When a film with its surfaces parallel to the (101) planes of TaAs2 (~10 Å thick, outermost As replaced by Ge) is calculated with HSE, the D(E) averaged from about 0.2 eV below to about 0.2 eV above EF is 0.323 states/eV per atom.
We ran rVV10 on Al2Co3Mo in P4/mmm and found that its D(E) averaged from about 0.2 eV below to about 0.2 eV above EF is 0.492 states/eV per atom.